## aluminium monoselenide (AlSe) (R3̄m)
HSE12s results
remark: doubtful: it includes the strain energy of another functional's geometry
energy per atom referenced to the R3m structure: 5.25 meV per atom

## AlTe (Fm-3m)
PET-OMat-S (machine-learned potential) results
remark: doubtful: it includes the strain energy of another functional's geometry
energy per atom referenced to the R3m structure: 166.1 meV per atom